A 2D sheet of Hf1 In2 Se3 in P2₁/m (2L) was studied in N12, where its electron affinity equals 3.35 eV.